crystal & space group & method & calculated band gap in the presence of spin-orbit coupling [eV] \\
\hline
Ca$_{6}$Pd$_{3}$Pt & P2$_{1}$/m & r²SCAN & 0.00 \\
Cs$_{2}$KSnSb$_{2}$ & Ibam & r2SCAN+rVV10 & 0.00 \\
K$_{8}$HI$_{4}$Br$_{3}$ & R$\bar{3}$m & r2SCAN+rVV10 & 3.95 \\
Cu3Sb & P63/mmc & HSE06 & 0.00 \\
TiTa5W2 & I4/mmm & r²SCAN & 0.00 \\
CaAuAl$_{4}$ & Cmcm & r²SCAN & 0.00 \\
Rh$_{2}$SbTe$_{2}$ & P6$_{3}$/mmc & HSE06 & 0.00 \\
Ca$_{2}$IrGe$_{2}$ & C2/m & r²SCAN & 0.00 \\
CoTa$_{4}$S$_{8}$ & P6$_{3}$/mmc & r²SCAN & 0.00 \\
CaY$_{2}$CuAu$_{2}$In$_{3}$ & Amm2 & r²SCAN & 0.00 \\
Sr$_{5}$AuZn$_{4}$ & P4/mmm & r²SCAN & 0.00 \\
V3ICl7 & P3m1 & r2SCAN+U+rVV10 & 0.00 \\
Rb$_{4}$Mg$_{3}$SnCl$_{12}$ & Im$\bar{3}$m & HSE06 & 4.44 \\
MgIr5Ga4 & P4/mmm & r²SCAN & 0.00 \\
Pd2Pt2Au3 & C2/m & r²SCAN & 0.00 \\
MoRh4Pt3 & I4/mmm & r²SCAN & 0.00 \\